PbCd2STe2 in Imm2, +1.5% biaxial strain in the (001) plane, other dimensions held
functional: GLLB-SC
computed direct band gap: 2.108 eV